Simulation summary

[ωB97M-V//r²SCAN+rVV10 with a CCSD(T) cluster correction] amorphous SiO2 (4.1 F nm⁻²), ligand transfer F* + GaCl3 → Cl* + GaFCl2, which hands Cl to a top Si atom (originally bonded to 3 O and 1 F), periodic surface cell, 1.45 nm² in area (remark: not checked against measurements; one patch of a glass that a learned potential made; the surface is metastable, as it has a lower form): initial-state adsorption energy E_ads (negative values indicate binding) = -0.64 eV, E_rxn, isolated reactants to isolated products = 0.96 eV, reaction energy with products still adsorbed, relative to the separated reactants = -0.04 eV, E_des(product) = 1.00 eV